Computed values

crystal  symmetry  system  theory  out-of-plane strain ε_⊥ for the (0001) orientation [%]
In3GaSe2S2  P3m1  -3% biaxial strain in the (0001) plane  PBE+D3(BJ)  1.737
Al2PAs  R3m  +2.4% biaxial strain in the (0001) plane  DFT-PBEsol  -1.261
trigonal Bi2TiZn  No. 156  (0001) in-plane biaxial strain of -1.2%  DFT-PBE  1.639
rhombohedral SbInNi2O6  No. 146  (0001) in-plane biaxial strain of +1%  DFT-PBEsol  -1.142
hexagonal SnAgAu2  No. 187  (0001) in-plane biaxial strain of +2%  DFT (LDA)  -2.733
rhombohedral Co3Mn3S8  No. 166  (0001) in-plane biaxial strain of +2.4%  DFT-PBE  -1.556
Zn2SnGeO6  R3  +2.4% biaxial strain in the (0001) plane  DFT (LDA)  -2.022
rhombohedral ZnSiPAs  No. 160  (0001) in-plane biaxial strain of -3%  DFT-PBE  1.655